Compound & System & Theory & Remark & Result \\
\hline
a-HfO2 slab with 6.7 surface OH per nm² & reaction O-H* + Hf(NEtMe)4 → O-Hf(NEtMe)3* + HNEtMe (Hf(NEtMe)4 = tetrakis(ethylmethylamido)hafnium) at a full inhibitor layer of ethanol (bound by EtOH + OH* → C2H5O* + H2O; 5.9 per nm²), less one molecule per cell,, lateral cell area: 1.19 nm² & ωB97M-V//r²SCAN+rVV10 & not checked against measurements; one patch of a glass that a learned potential made & energy of the transition state with respect to the separated reactants 1.09 eV; shift of the transition-state energy by the inhibitor, inhibited less uninhibited surface, each at its best site 3.34 eV; energy change of reaction from isolated reactants to adsorbed products 0.01 eV; reaction energy including product desorption, relative to the separated reactants 0.13 eV \\
(0001) facet of wurtzite-type ZnO bearing 5.6 bridging hydroxyl (OH) groups per square nanometer & reaction Mo(CO)6 → Mo(CO)5* + CO, lateral cell area: 1.08 nm² & HSE06-D3(BJ)//r²SCAN+rVV10 & r2SCAN+rVV10 missed its lab check on barriers; the polar slab has an unscreened field & activation energy from the adsorbed state 0.96 eV; energy of the transition state with respect to the separated reactants 0.34 eV \\
bare cubic TaN(100), distorted & reaction MoCl5 → MoCl4* + Cl* at a full inhibitor layer of 3-hexyne (bound by hexyne → C6H9* + ½ H2; 3.2 per nm²), 1.54 nm² cell, gas at 10 Pa & transition-state theory on optB88-vdW//r²SCAN+rVV10 & not checked against measurements; each molecule is taken to wait as the bound ion; from a constrained structure, not a true saddle; its electronic state is in doubt; the ideal slab's distortion is peculiar to this cell; the inhibitors move aside, over an unknown barrier; the top may be a constrained point on the way into the layer; with estimated vibrations & log10 of the reverse rate constant in s⁻¹ at 400 °C 11.7 \\
bare (111) face of copper & inhibitor layer of isopropanol (bound by iPrOH → C3H7O* + ½ H2), lateral cell area: 1.48 nm² & rev-vdW-DF2//r²SCAN+rVV10 & r2SCAN+rVV10 missed its lab check on layers' densities and losses & saturated surface coverage, with filling stopped when sites run out or the energy gain per further molecule is more than 0.5 eV below that of the first 3.4 molecules per nm² \\
hydroxylated hexagonal La2O3(0001), with 10.0 OH per nm² & reaction O-H* + RuO4 → O-RuO3(OH)*, 1.20 nm² cell & HSE06-D3(BJ)//r²SCAN+rVV10 & r2SCAN+rVV10 missed its lab check on barriers; the slab has a lower form; the surface has many forms, and lower ones may exist & energy of the transition state with respect to the separated reactants -0.20 eV \\
clean (100)-oriented TiN surface & reaction SiC3H9* + Cl* → SiC2H6Cl* + CH3* at a full inhibitor layer of chlorotrimethylsilane (bound by SiMe3Cl → SiC3H9* + Cl*; 2.2 per nm²), lateral cell area: 1.78 nm² & transition-state theory on optB88-vdW//r²SCAN+rVV10 & r2SCAN+rVV10 missed its lab check on layers' densities and losses; faster ways of decomposing weren't searched; the product can fall back, so it assumes a further step that takes 1 s; the products may lie far above their lowest places; with estimated vibrations & log10 of the net turnover frequency in s⁻¹ at 150 °C, neglecting competing reactions -5.2; log10 of the net turnover frequency in s⁻¹ at 250 °C, neglecting competing reactions -4.2; log10 of the net turnover frequency in s⁻¹ at 350 °C, neglecting competing reactions -3.5; log10 of the net turnover frequency in s⁻¹ at 450 °C, neglecting competing reactions -3.0 \\
Si(110) bearing one H per top Si atom, paired against amorphous SiO2 with an OH coverage of 4.1 nm⁻² & initial uptake of RuO4 with no inhibitor, gas-phase precursor at a pressure of 10 Pa & transition-state theory on r²SCAN+rVV10 (no better than guessing on published processes) & this method missed its lab check on sticking probabilities; first steps on ideal surfaces, not a film's selectivity; one patch of a glass that a learned potential made; the limits are for a further step that takes 1 s or no time; the slab has a lower form; this approach missed its lab check on selectivity; uptake on H-terminated Si(110) may be too low & lower bound on log10[r(H:Si(110))/r(SiO2)] at 150 °C 9.6; lower bound on log10[r(H:Si(110))/r(SiO2)] at 250 °C 8.0; lower bound on log10[r(H:Si(110))/r(SiO2)] at 350 °C 6.9; upper-bound log10 uptake-rate ratio, Si(110)-H to SiO2, at 150 °C 21.6; upper-bound log10 uptake-rate ratio, Si(110)-H to SiO2, at 250 °C 20.0; upper-bound log10 uptake-rate ratio, Si(110)-H to SiO2, at 350 °C 18.9 \\
(2×1)-O/Mo(110) with 1/2 ML of O at 3-fold sites & reaction MoF6 → MoF5* + F*, in-plane cell area 1.12 nm², pressure of the gas 10 Pa & transition-state theory on r²SCAN+rVV10 & this method missed its lab check on sticking probabilities; from a constrained structure, not a true saddle; includes a rearrangement of the surface; its electronic state is in doubt; with estimated vibrations & Arrhenius activation energy of the surface reaction starting from the adsorbed state at 250 °C 0.73 eV; log10 of the prefactor of the reaction from the adsorbed state in s⁻¹ at 250 °C 13.4; decadic logarithm of the rate coefficient in s⁻¹ for reaction out of the adsorbed state at 250 °C 6.4; log10 of the forward turnover frequency in s⁻¹ at 250 °C, neglecting the reverse reaction 4.2 \\
bare Mo(110) versus α-cristobalite SiO2(101) with 4.9 NH2 per nm² & initial uptake of MoOCl4 with no inhibitor, gas-phase precursor at a pressure of 10 Pa & transition-state theory on optB88-vdW//r²SCAN+rVV10 (no better than guessing on published processes) & r2SCAN+rVV10 missed its lab check on sticking probabilities; first steps on ideal surfaces, not a film's selectivity; the slab has a lower form; this approach missed its lab check on selectivity; uptake on Mo(110) may be too high & log10 of the uptake rate on Mo(110) over that on aminated cristobalite (250 °C) 0.9; log10 of the uptake rate on Mo(110) over that on aminated cristobalite (400 °C) 1.8; log10 of the uptake rate on Mo(110) over that on aminated cristobalite (550 °C) 2.4 \\
W(110), with half a layer of O in threefold hollows (2×1) & bis(cyclopentadienyl)ruthenium adsorbed, 1.13 nm² cell & r²SCAN+rVV10 & - & adsorption-induced change in cell dipole moment, positive with the positive end outward 0.42 e Å; adsorbate-induced work function shift -0.68 eV; zero-point energy correction to the adsorption energy 0.02 eV; harmonic adsorption entropy at 250 °C and 1 bar -155 J/(mol K) \\
(110) face of silicon in which every outermost atom carries one hydrogen atom & reaction Si-H* + MoOCl4 → Si-Cl* + MoHOCl3, in-plane cell area 1.25 nm², pressure of the gas 10 Pa & transition-state theory on optB88-vdW//r²SCAN+rVV10 & r2SCAN+rVV10 missed its lab check on sticking probabilities; an electron probably moves on adsorption; the path was followed in a higher electronic state; with estimated vibrations & decadic logarithm of the rate coefficient in s⁻¹ for reaction out of the adsorbed state at 250 °C -1.0 \\
bare Ir(111) & reaction Ru(EtCp)2 → Ru(EtCp)* + EtCp* (Ru(EtCp)2 = bis(ethylcyclopentadienyl)ruthenium) at a full inhibitor layer of (dimethylamino)trimethylsilane (bound by SiMe3(NMe2) → SiC5H14N* + ½ H2; 1.9 per nm²), less one molecule per cell,, 1.59 nm² cell, gas at 10 Pa & transition-state theory on optB88-vdW//r²SCAN+rVV10 & not checked against measurements; from a constrained structure, not a true saddle; the product can fall back, so it assumes a further step that takes 1 s; with estimated vibrations & log10 of the net turnover frequency in s⁻¹ at 150 °C, neglecting competing reactions 2.6; log10 of the net turnover frequency in s⁻¹ at 250 °C, neglecting competing reactions 0.7; log10 of the net turnover frequency in s⁻¹ at 350 °C, neglecting competing reactions -1.7 \\